With DFT-r2SCAN, we obtain for body-centered cubic Ag (+2.4% uniaxial strain along [001]) (remark: doubtful) a strain energy of -2.860 meV/atom.

With DFT-PBEsol, we obtain for trigonal CsGeSbI6 (P312) an elastic modulus C33 of 9.68 GPa, an elastic modulus C44 of 4.11 GPa, a Poisson's ratio (Voigt–Reuss–Hill average) of 0.346, a v_L (polycrystal) of 1.865 km/s, an aggregate shear-wave velocity V_S of 0.904 km/s and a θ_D from elastic constants of 83.01 K.

With DFT-r2SCAN, we obtain for orthorhombic Cu2HgSnSe2S2 (Fmm2) (-1.6% biaxial strain in the (001) plane) a strain energy of 2.649 meV/atom and a direction-averaged in-plane stress σ_ip (positive for tension) of -1.099 GPa.

Calculations on Cu3Si2GeP6 (C2) with DFT-r2SCAN yield a volume per atom of 17.9 Å^3/atom.

With optPBE-vdW, we obtain for beta-InSe (P6_3/mmc) (+2% uniaxial strain along [0001]) a volume per atom of 32.1 Å^3/atom.

With DFT-HSE06, we obtain for tetragonal IrPt4Ni3 (I4/mmm) a volume per atom of 13.8 Å^3/atom.

Calculations on monoclinic CoCu3In2 (Cm) with DFT-PBEsol yield a formation energy of 0.14 eV per atom.

With PET-OMAD-S (machine-learned potential), we obtain for orthorhombic Ga3N2P (Cmc2_1) a formation energy of -0.43 eV per atom.

Calculations on cubic LiNbIrTl (F-43m) with vdW-DF-C09 yield a direction-averaged hole mass m_h (harmonic mean) of 0.267 mₑ, a Hill-averaged shear modulus G_H of 55.80 GPa, an E_Hill of 150.6 GPa, an elastic modulus C11 of 214.5 GPa and an elastic modulus C12 of 142.2 GPa.

Calculations on Ti2Rh2Co2ZnAl (Pmmm) with DFT-r2SCAN yield a volume per atom of 13.0 Å^3/atom.

With DFT (LDA), we obtain for monoclinic Ni3PdSn3 (Cm) (remark: doubtful: it includes the strain energy of another functional's geometry) a formation energy of -0.25 eV per atom.

Calculations on monoclinic C10H4Br2N4S4 (P2_1/c) (at 4 GPa) with r2SCAN+D3(BJ) yield an electron band mass of 1.49 mₑ.

Calculations on Si3O4 (Pbam) with DFT-PBEsol yield a theoretical energy band gap of 0.00 eV.

Calculations on tetragonal Mn2Co3Pt2Ni (I-4m2) with HSE12 yield a net spin moment of 1.89 μB/atom.

With DFT-PBEsol, we obtain for TiSiO4 (Cmmm) an aggregate shear-wave velocity V_S of 5.931 km/s and a θ_D from elastic constants of 939.7 K.

With PET-OMAD-S+D3(BJ) (machine-learned potential), we obtain for rhombohedral C12H12CrO6 (R3) (at 1.5 GPa) a min. optical phonon freq. at Γ (imag. as negative) of 84.21 cm⁻¹.

With SCAN, we obtain for cubic BaCrF6 (Fm-3m) (remark: doubtful: it includes the strain energy of another functional's geometry) a formation energy of -3.30 eV per atom.

With DFT-PBEsol, we obtain for MgHg3STe3 (Pmm2) a reflectivity at 589 nm of 36.64 %, a refractive index n (λ = 589 nm) of 3.465, an extinction coefficient k at 589 nm of 1.392, a refractive index n (λ = 193 nm) of 1.502 and an extinction coefficient k at 193 nm of 2.147.

Calculations on trigonal Ca3Ga3Si2SbO14 (P321) with SevenNet-l3i5 (machine-learned potential) (remark: without LO-TO splitting) yield a maximum zone-center phonon frequency (no LO-TO splitting) of 945 cm⁻¹.

With DFT-r2SCAN, we obtain for trigonal ScAlSi2 (P-3m1) a formation energy of -0.37 eV per atom.

With DFT-r2SCAN, we obtain for tetragonal Zn2GeSiN4 (I-42m) a theoretical minimum direct energy gap of 2.289 eV.

Calculations on trigonal Nb6C (P-31m) with DFT-r2SCAN yield a N(E) within ~0.2 eV of E_F of 0.917 states/eV per atom.

With TM, we obtain for hexagonal SrPtAu4 (P-6m2) a formation energy of -0.38 eV per atom.

With DFT-PBEsol, we obtain for orthorhombic GaAlAs2 (Pmc2_1) (remark: doubtful) an electron band mass of 0.09 mₑ.